First-principles data

| formula | symmetry | case | theory | remark | result | measured |
|---|---|---|---|---|---|---|
| Nb3WAl2C2 | P3m1 | - | r²SCAN+SOC | - | density of states within about 0.4 eV of the Fermi level 0.356 states/eV per atom | - |
| NaTaO3 | R3c | - | GW (G₀W₀@r²SCAN) | - | calculated band gap 4.53 eV | NaTaO3 (orthorhombic, Pnma): band gap = 4.1 eV (direct) |
| Co2Cu5 | Immm | - | DFT (PBEsol) | - | longitudinal speed of sound in a polycrystal 5.433 km/s; transverse speed of sound in a polycrystal 2.722 km/s; elastic Debye temperature 408.0 K | - |
| GaGe3C3N | Pm | - | RPA@r²SCAN | - | formation energy 0.08 eV/atom | - |
| LaC8 | P6/mmm | (10-11) facet, 9.5 Å thin film | MGGAC | - | density of states within about 0.2 eV of the Fermi level 0.228 states/eV per atom | - |
| InGa4P4Sb | Imm2 | (100) facet, 6.0 Å thin film | DFT (PBEsol) | - | electron affinity 4.84 eV | - |
| RhPd3Te6 | R3 | point defect Fe_Pd (site 2 of 3), substituted fraction x = 1/12 | vdW-DF2 | doubtful: it includes the strain energy of another functional's geometry | substitution energy 0.84 eV | - |
| Ca2RuIr3Si4 | P-4m2 | neutral point defect V_Ru, supercell size: 40 atoms, reference: pure elements | MACE-MPA-0 (machine-learned potential) | - | formation energy 1.82 eV | - |
| NpSeO5 | - | isolated sheet | HSE06 hybrid DFT | - | electron affinity 4.63 eV | - |
| TiMoN | I4_1md | (110) facet, 7.4 Å thin film | r2SCAN meta-GGA | - | work function 3.46 eV | - |
| MnFe2Ni3 | Amm2 | (010) surface, 5.2 Å film | r2SCAN meta-GGA | - | work function 4.48 eV | - |
| Cs4KCuO2S | P4/mmm | - | HSE06 hybrid DFT | - | lattice constant a 5.905 Å; lattice constant c 8.775 Å; density 3.790 g/cm³; mean distance to the nearest neighbour 2.620 Å; mean distance from S to its 12 nearest neighbours 3.847 Å | - |